Calculations on Cd₃Te₂Se [Cmc2₁, orthorhombic] with DFT-PBEsol yield an energy of formation of -0.44 eV per atom.

Calculations on Ta₂VB₄ [Immm, orthorhombic] with DFT (LDA) (remark: doubtful: it includes the strain energy of another functional's geometry) yield an energy of formation of -0.78 eV per atom.

Calculations on AgAuInBS₄ [I4̄, tetragonal] with GAM yield an energy of formation of -0.17 eV per atom.

Calculations on Na4CuNCl2 [Immm] with r²SCAN+SOC yield an energy of formation of -1.03 eV per atom.

Calculations on CsVOBr₃Cl [P1, triclinic] with mBEEF yield an energy of formation of -1.65 eV per atom.

Calculations on Cd₃HgSe₂Te₂ [P3m1, trigonal] with DFT-HSE06 yield an energy of formation of -0.56 eV per atom.

Calculations on ZnAg₅ [P4/mmm, tetragonal] with DFT-r2SCAN yield an energy of formation of -0.01 eV per atom.

Calculations on CaZr₂Ni₂ [I4/mmm, tetragonal] with DFT-r2SCAN yield an energy of formation of -0.16 eV per atom.

Calculations on CaAu2In2 [I4/mmm] with DFT-HSE06 (remark: doubtful: it includes the strain energy of another functional's geometry) yield an energy of formation of -0.49 eV per atom.

With DFT-HSE06, we obtain for Pt₃NbSe₂Te₆ [P3m1, trigonal] (remark: doubtful: it includes the strain energy of another functional's geometry) an energy of formation of -0.22 eV per atom.

Calculations on Zr3SiC [Pm-3m] with DFT-PBEsol yield an energy of formation of -0.52 eV per atom.

With DFT (LDA), we obtain for ZrPd₂Au [I4/mmm, tetragonal] an energy of formation of -0.78 eV per atom.

With DFT (LDA), we obtain for Ca2RhLiN [P4/mmm] an energy of formation of -0.61 eV per atom.

Calculations on Pt₄S₃Se₃Te₂ [P3m1, trigonal] with r²SCAN+rVV10 yield an energy of formation of -0.41 eV per atom.

With PET-OMat-S (machine-learned potential), we obtain for Ti₂GaB₃ [Imm2, orthorhombic] an energy of formation of -0.53 eV per atom.

With PET-MAD-S 1.6 (machine-learned potential), we obtain for Sr2PdGe [Amm2] an energy of formation of -0.70 eV per atom.

Calculations on YPt₂Cu₃ [Imm2, orthorhombic] with DFT-r2SCAN yield an energy of formation of -0.59 eV per atom.

Calculations on HfScRh2Cu2Si4 [C222] with r²SCAN-L (remark: doubtful: it includes the strain energy of another functional's geometry) yield an energy of formation of -0.62 eV per atom.

Calculations on vacancy-ordered double perovskite Rb2TiCl6 [Fm-3m] with DFT (LDA) yield an energy of formation of -2.23 eV per atom. Experiment gives it a formation enthalpy of -1767 kJ/mol, or -2.035 eV/atom.

With r²SCAN+rVV10, we obtain for SbSeS [Cm, monoclinic] (remark: doubtful: it includes the strain energy of another functional's geometry) an energy of formation of -0.26 eV per atom.

With PET-MAD-S 1.6+D3(BJ) (machine-learned potential), we obtain for Rb2CdZnAs2 [P-6m2] an energy of formation of -0.53 eV per atom.

With DFT-PBEsol, we obtain for Zr₂TaSn [Cmcm, orthorhombic] an energy of formation of -0.30 eV per atom.

With r²SCAN+rVV10, we obtain for Fe₆BGe₂ [P6̄2m, hexagonal] an energy of formation of -0.12 eV per atom.

Calculations on Pb₉Te₂Se [C2/m, monoclinic] with BEEF-vdW yield an energy of formation of -0.06 eV per atom.

With rMS-RPBEl, we obtain for LiCuGa₂Se₃S [P1, triclinic] (remark: doubtful: it includes the strain energy of another functional's geometry) an energy of formation of -0.65 eV per atom.

Calculations on CaRhNiGe₂ [I4̄m2, tetragonal] with SOGGA yield an energy of formation of -0.67 eV per atom.

With SevenNet-l3i5 (machine-learned potential), we obtain for Sr₂YAgTe₄ [P2/m, monoclinic] an energy of formation of -1.30 eV per atom.

Calculations on SnSi₅ [P3m1, trigonal] with DFT (LDA) yield an energy of formation of 0.10 eV per atom.

Calculations on baddeleyite-type TaNO with DFT-HSE06 (remark: doubtful: it includes the strain energy of another functional's geometry) yield an energy of formation of -2.06 eV per atom.

With DFT-r2SCAN, we obtain for CuAu-type In₀.₅Ga₀.₅P an energy of formation of -0.42 eV per atom.

Calculations on YRhTe [F4̄3m, cubic] with DFT-r2SCAN yield an energy of formation of -1.26 eV per atom.

With DFT-HSE06, we obtain for Ag₃Al₂GaSe₆ [P31m, trigonal] an energy of formation of -0.58 eV per atom.